mixed H/Br-terminated Si(100)-(2×1), made from the one-H-per-dimer-atom surface by replacing 1.7 H per nm² with Br, in-plane supercell area: 1.18 nm2 / rev-vdW-DF2//r²SCAN+rVV10 (remark: r2SCAN+rVV10 missed its lab check on level shifts) / shift of the vacuum level from the unmodified surface, relative to the potential deep in the slab 0.36 eV
pristine monoclinic HfO₂(1̄11) slab after swapping 10.7 O atoms per nm² for 2 F atoms each, in-plane supercell area: 1.31 nm2 / r²SCAN+rVV10 (remark: a rebuilt layer, which a real surface needn't reach) / shift of the vacuum level from the unmodified surface, relative to the potential deep in the slab 2.04 eV